epsilon-InSe [P-6m2], Ti substituting for In (site 2 of 2), 1 in 16; HSE06+D3(BJ); total spin magnetic moment of the cell 1 μB; max. atomic spin moment m$_{s}$ 0.909 μB
WAl5 [P6322], Ir substituting for Al (site 3 of 3), 1 in 30; r²SCAN+SOC (remark: doubtful: it includes the strain energy of another functional's geometry); substitution energy -0.81 eV
HfTiP [P31m], neutral P vacancy (next to 3 Hf and 6 Ti), 27-atom cell; GGA-PBEsol; D(E) averaged from about 0.4 eV below to about 0.4 eV above E$_{F}$ 0.621 states/eV per atom
Ca2Ag5Zn2 [P4/mmm]; GGA-PBEsol; D(E) averaged from about 0.4 eV below to about 0.4 eV above E$_{F}$ 0.384 states/eV per atom
rhombohedral TaNbC$_{2}$ [R3m, no. 160], (11$\bar{2}$0) facet, 9.3 Å thin film; r²SCAN+SOC; vacuum work function 3.89 eV
orthorhombic K$_{2}$CdO$_{2}$ [Pbcn, no. 60], (010) facet, 12.3 Å thin film; GGA-PBEsol; theoretical electronic band gap 1.23 eV
zinc-blende mercury selenide, substitutional thallium on the mercury site, 1 of 16 replaced; HSE; theoretical maximum gap around the Fermi energy 0.215 eV; theoretical highest occupied to lowest unoccupied eigenvalue gap 0.000 eV [experiment: undoped HgSe (F-43m): band gap 0.0 eV (zero-gap material)]
tetragonal Sr$_{2}$AgZn [P4/mmm, no. 123]; DFT-LDA; D(E) averaged from about 0.2 eV below to about 0.2 eV above E$_{F}$ 0.747 states/eV per atom; average Fermi velocity 5.265 10⁵ m/s